Computed values

tetragonal TaCa$_{2}$Si$_{6}$N$_{11}$ (P4bm); at 0 K, r2SCAN; largest clamped Pockels coefficient r 1.71 pm/V; largest clamped n³r 18.6 pm/V; clamped n³r over the permittivity along the field in the best direction 1.85 pm/V
YBi2AlO6 (R3); at 0 K, r2SCAN; largest clamped Pockels coefficient r 19.87 pm/V; clamped n³r in the best direction 240.8 pm/V; largest clamped n³r over the permittivity along the field 7.23 pm/V
monoclinic NbTa$_{3}$Al$_{4}$Na$_{8}$O$_{20}$ (P2$_{1}$/m); at 0 K, the Pockels tensor; largest clamped Pockels coefficient r 0.00 pm/V; largest clamped n³r over the permittivity along the field 0.00 pm/V; clamped n³r in the best direction 0.0 pm/V
triclinic BaBS$_{3}$ (P1); at 0 K, r2SCAN+rVV10; largest clamped Pockels coefficient r 4.21 pm/V; clamped n³r in the best direction 38.3 pm/V; largest clamped n³r over the permittivity along the field 3.75 pm/V
trigonal Sc$_{3}$Cu$_{2}$AgS$_{6}$ (P31m); at 0 K, r2SCAN; largest clamped Pockels coefficient r 4.30 pm/V; clamped n³r in the best direction 110.7 pm/V; largest clamped n³r over the permittivity along the field 9.65 pm/V
triclinic VBe$_{2}$N$_{3}$ (P1); at 0 K, r2SCAN; largest clamped Pockels coefficient r 4.75 pm/V; clamped n³r in the best direction 93.8 pm/V; largest clamped n³r over the permittivity along the field 6.30 pm/V
orthorhombic TlKSe (Pnma); at 0 K, the Pockels tensor; largest clamped Pockels coefficient r 0.00 pm/V; clamped n³r over the permittivity along the field in the best direction 0.00 pm/V; largest clamped n³r 0.00 pm/V
monoclinic AlGaBiYO$_{6}$ (P2$_{1}$); at 0 K, r2SCAN; largest clamped Pockels coefficient r 4.51 pm/V; clamped n³r in the best direction 49.7 pm/V; largest clamped n³r over the permittivity along the field 1.34 pm/V
monoclinic MoVKO$_{6}$ (Cc); at 0 K, r2SCAN; largest clamped Pockels coefficient r 40.92 pm/V; largest clamped n³r over the permittivity along the field 9.51 pm/V; clamped n³r in the best direction 443.6 pm/V
monoclinic sodium metavanadate (Cc); at 0 K, r2SCAN+rVV10; largest clamped Pockels coefficient r 65.29 pm/V; largest clamped n³r 798.6 pm/V; clamped n³r over the permittivity along the field in the best direction 22.90 pm/V
FER-type zeolite silica (Immm); at 0 K, the Pockels tensor; largest clamped Pockels coefficient r 0.00 pm/V; largest clamped n³r over the permittivity along the field 0.00 pm/V; clamped n³r in the best direction 0.0 pm/V
tetragonal tungsten bronze Nb$_{5}$Li$_{2}$K$_{3}$O$_{15}$ (P4bm); at 0 K, r2SCAN; largest clamped Pockels coefficient r 35.34 pm/V; clamped n³r in the best direction 334.9 pm/V; largest clamped n³r over the permittivity along the field 8.14 pm/V
triclinic NaLaSn$_{2}$P$_{4}$Se$_{6}$S$_{6}$ (P1); at 0 K, r2SCAN; largest clamped Pockels coefficient r 16.93 pm/V; clamped n³r in the best direction 302.8 pm/V; largest clamped n³r over the permittivity along the field 13.75 pm/V
orthorhombic TiP$_{2}$O$_{6}$S (Fdd2); at 0 K, r2SCAN+rVV10; largest clamped Pockels coefficient r 34.88 pm/V; largest clamped n³r 413.6 pm/V; clamped n³r over the permittivity along the field in the best direction 36.32 pm/V
orthorhombic SbBrF$_{2}$ (Cmc2$_{1}$); at 0 K, r2SCAN+D4; largest clamped Pockels coefficient r 22.98 pm/V; largest clamped n³r 187.1 pm/V; clamped n³r over the permittivity along the field in the best direction 22.42 pm/V
YCu3Sc2S6 (P2/m); at 0 K, the Pockels tensor; largest clamped Pockels coefficient r 0.00 pm/V; largest clamped n³r over the permittivity along the field 0.00 pm/V; clamped n³r in the best direction 0.0 pm/V
orthorhombic potassium germanyl phosphate (Pna2$_{1}$); at 0 K, r2SCAN; largest clamped Pockels coefficient r 0.30 pm/V; largest clamped n³r over the permittivity along the field 0.16 pm/V; clamped n³r in the best direction 1.4 pm/V
orthorhombic silver niobate (Pmc2$_{1}$); at 0 K, r2SCAN; largest clamped Pockels coefficient r 70.93 pm/V; clamped n³r in the best direction 1055.8 pm/V; largest clamped n³r over the permittivity along the field 11.79 pm/V
hexagonal K$_{6}$Ta$_{3}$Nb$_{3}$O$_{24}$B$_{4}$ (P$\bar{6}$2m); at 0 K, r2SCAN; largest clamped Pockels coefficient r 158.91 pm/V; clamped n³r in the best direction 1395.8 pm/V; largest clamped n³r over the permittivity along the field 9.38 pm/V
rhombohedral InBa$_{2}$NaTe$_{3}$ (R3m); at 0 K, r2SCAN+rVV10; largest clamped Pockels coefficient r 7.83 pm/V; largest clamped n³r 124.2 pm/V; clamped n³r over the permittivity along the field in the best direction 9.96 pm/V
tetragonal ZnHg$_{3}$Mg$_{4}$Li$_{8}$P$_{8}$ (P$\bar{4}$); at 0 K, r2SCAN; largest clamped Pockels coefficient r 8.23 pm/V; clamped n³r in the best direction 213.4 pm/V; largest clamped n³r over the permittivity along the field 12.30 pm/V
orthorhombic Ta$_{3}$AcLa$_{2}$O$_{12}$ (Cmc2$_{1}$); at 0 K, r2SCAN; largest clamped Pockels coefficient r 17.08 pm/V; clamped n³r in the best direction 173.6 pm/V; largest clamped n³r over the permittivity along the field 3.62 pm/V
triclinic CsB$_{12}$N$_{15}$ (P1); at 0 K, r2SCAN; largest clamped Pockels coefficient r 4.79 pm/V; largest clamped n³r 34.3 pm/V; largest clamped n³r over the permittivity along the field 5.10 pm/V
monoclinic NaKSb$_{2}$Se$_{4}$ (P2/c); at 0 K, the Pockels tensor; largest clamped Pockels coefficient r 0.00 pm/V; clamped n³r over the permittivity along the field in the best direction 0.00 pm/V; largest clamped n³r 0.00 pm/V